{"compound": "ordered Hf0.8Zr0.2C", "space_group": "R-3m, #166", "method": "PBEsol", "D(E) averaged from about 0.4 eV below to about 0.4 eV above E_F [states/eV per atom]": 0.148}
{"compound": "ordered W0.25Mo0.75C", "space_group": "Pmm2, #25", "method": "revPBE", "D(E) averaged from about 0.4 eV below to about 0.4 eV above E_F [states/eV per atom]": 0.213}
{"compound": "InPdAu3Sn3", "space_group": "Pm, #6", "system": "Sb dopant on a Sn site (Sb(Sn)) (next to 3 Au, 2 Pd and 2 Sn), 16.7% Sb doping", "method": "PBEsol", "D(E) averaged from about 0.4 eV below to about 0.4 eV above E_F [states/eV per atom]": 0.377}
{"compound": "Ta2NbN3", "space_group": "P-62c, #190", "system": "Hf dopant on a Ta site (Hf(Ta)) (6-fold site), 1 in every 12 substituted", "method": "PBEsol", "D(E) averaged from about 0.4 eV below to about 0.4 eV above E_F [states/eV per atom]": 0.098}
{"compound": "Ge5C3", "space_group": "Pmm2, #25", "system": "P dopant on a C site (P(C)) (site 2 of 2), 8.33% P doping", "method": "PBEsol", "D(E) averaged from about 0.4 eV below to about 0.4 eV above E_F [states/eV per atom]": 0.134}
{"compound": "SnGe2Si2", "space_group": "R3m", "method": "r²SCAN", "D(E) averaged from about 0.4 eV below to about 0.4 eV above E_F [states/eV per atom]": 0.050}
{"compound": "Ti2CN", "space_group": "R-3m, #166", "method": "LDA", "D(E) averaged from about 0.4 eV below to about 0.4 eV above E_F [states/eV per atom]": 0.319}
{"compound": "ordered Ni2Ge0.25Si0.75", "space_group": "Pm, #6", "method": "LDA", "D(E) averaged from about 0.4 eV below to about 0.4 eV above E_F [states/eV per atom]": 0.415}
{"compound": "RuAl", "space_group": "R-3m", "method": "WC", "D(E) averaged from about 0.4 eV below to about 0.4 eV above E_F [states/eV per atom]": 0.729}
{"compound": "ordered Zr0.25Ti0.75Si", "space_group": "Pm, #6", "method": "LDA", "D(E) averaged from about 0.4 eV below to about 0.4 eV above E_F [states/eV per atom]": 0.381}
{"compound": "Mn2NiAuSb2", "space_group": "R3m", "method": "LDA", "D(E) averaged from about 0.4 eV below to about 0.4 eV above E_F [states/eV per atom]": 0.357, "electron spin polarization in an energy window around E_F [%]": 4.43, "largest local spin magnetic moment μ_spin [Bohr magnetons]": 4.029}
{"compound": "Cu3SbSe4", "space_group": "I-42m, #121", "method": "PBEsol", "D(E) averaged from about 0.4 eV below to about 0.4 eV above E_F [states/eV per atom]": 0.393}
{"compound": "CoPdNi", "space_group": "P3m1, #156", "system": "Mn dopant on a Ni site (Mn(Ni)), 11.1% Mn doping", "method": "LDA", "D(E) averaged from about 0.4 eV below to about 0.4 eV above E_F [states/eV per atom]": 1.233, "electron spin polarization in an energy window around E_F [%]": -53.49, "total magnetic moment per cell [Bohr magnetons]": 26.67, "largest local spin magnetic moment μ_spin [Bohr magnetons]": 3.077}
{"compound": "LiCa2Ag3", "space_group": "P-3m1, #164", "method": "r²SCAN", "D(E) averaged from about 0.4 eV below to about 0.4 eV above E_F [states/eV per atom]": 0.457}
{"compound": "Fe4C", "space_group": "Pm-3m, #221", "method": "r²SCAN", "D(E) averaged from about 0.4 eV below to about 0.4 eV above E_F [states/eV per atom]": 0.801, "electron spin polarization in an energy window around E_F [%]": -33.61, "largest local spin magnetic moment μ_spin [Bohr magnetons]": 3.099}
{"compound": "AlB4N3P2", "space_group": "Cm, #8", "system": "neutral antisite Al on the P sublattice (Al(P)) (4-fold site), 30-atom simulation cell", "method": "PBE", "D(E) averaged from about 0.4 eV below to about 0.4 eV above E_F [states/eV per atom]": 0.048}
{"compound": "Au", "space_group": "Im-3m", "system": "Ag substituting for Au, 1 in 32", "method": "PBEsol", "remark": "doubtful", "D(E) averaged from about 0.4 eV below to about 0.4 eV above E_F [states/eV per atom]": 0.257}
{"compound": "NbWSe3Te", "space_group": "P3m1", "system": "neutral Cu interstitial, 24-atom cell", "method": "PBE", "D(E) averaged from about 0.4 eV below to about 0.4 eV above E_F [states/eV per atom]": 0.390}
{"compound": "Pt3In2", "space_group": "P63/mmc", "method": "PBE", "D(E) averaged from about 0.4 eV below to about 0.4 eV above E_F [states/eV per atom]": 0.205}
{"compound": "Sc5Si3", "space_group": "P63/mcm, #193", "system": "Ti dopant on a Sc site (Ti(Sc)) (8-fold site), 10% Ti doping", "method": "PBEsol", "remark": "doubtful: the average over energy may be far from the value at the Fermi level itself, and can even change the other way", "D(E) averaged from about 0.4 eV below to about 0.4 eV above E_F [states/eV per atom]": 0.773}
{"compound": "NbWS2Se2", "space_group": "P3m1, #156", "system": "neutral Se monovacancy (V(Se)) (next to 3 W), 24-atom simulation cell", "method": "PBE+D3(BJ)", "D(E) averaged from about 0.4 eV below to about 0.4 eV above E_F [states/eV per atom]": 0.448}
{"compound": "RuCo5Al6", "space_group": "P4/mmm, #123", "method": "WC", "D(E) averaged from about 0.4 eV below to about 0.4 eV above E_F [states/eV per atom]": 0.423}
{"compound": "Zr2InC MAX phase", "space_group": "P63/mmc, #194", "system": "neutral native Zr interstitial (Zr(i)), 32-atom simulation cell", "method": "PBEsol", "D(E) averaged from about 0.4 eV below to about 0.4 eV above E_F [states/eV per atom]": 0.425}
{"compound": "NbW3S4Se4", "system": "free-standing 2D crystal", "method": "LDA", "D(E) averaged from about 0.4 eV below to about 0.4 eV above E_F [states/eV per atom]": 0.388}
{"compound": "GaBNSb", "space_group": "Pmn21", "method": "LDA", "D(E) averaged from about 0.4 eV below to about 0.4 eV above E_F [states/eV per atom]": 0.105}
{"compound": "four-layer hexagonal barium ruthenate", "system": "neutral O monovacancy (V(O)) (site 2 of 2), 40-atom simulation cell", "method": "PBEsol", "remark": "doubtful", "D(E) averaged from about 0.4 eV below to about 0.4 eV above E_F [states/eV per atom]": 0.632}
{"compound": "TiMoS4", "space_group": "P-6m2, #187", "system": "Sc dopant on a Ti site (Sc(Ti)), 1 in every 4 substituted", "method": "PBE+D3(BJ)", "D(E) averaged from about 0.4 eV below to about 0.4 eV above E_F [states/eV per atom]": 0.171}
{"compound": "TaSnS4", "system": "Y dopant on a Ta site (Y(Ta)) in a sheet, 1 in every 6 substituted", "method": "r²SCAN", "D(E) averaged from about 0.4 eV below to about 0.4 eV above E_F [states/eV per atom]": 0.254}
{"compound": "CsBa", "space_group": "Pm-3m, #221", "method": "WC", "D(E) averaged from about 0.4 eV below to about 0.4 eV above E_F [states/eV per atom]": 1.695}
{"compound": "Fe4Pt5Ni7", "space_group": "P-4m2, #115", "system": "Ag dopant on a Pt site (Ag(Pt)) (next to 4 Fe and 8 Ni), 20% Ag doping", "method": "r²SCAN", "D(E) averaged from about 0.4 eV below to about 0.4 eV above E_F [states/eV per atom]": 0.636, "electron spin polarization in an energy window around E_F [%]": -57.87, "total magnetic moment per cell [Bohr magnetons]": 19.83, "largest local spin magnetic moment μ_spin [Bohr magnetons]": 3.373}
{"compound": "Ga2CO", "space_group": "P3m1, #156", "system": "neutral Li in an interstitial position (Li(i)), 36-atom simulation cell", "method": "PBEsol", "D(E) averaged from about 0.4 eV below to about 0.4 eV above E_F [states/eV per atom]": 0.095}
{"compound": "ZrWO4", "space_group": "Pc", "method": "optB88-vdW", "D(E) averaged from about 0.4 eV below to about 0.4 eV above E_F [states/eV per atom]": 0.379}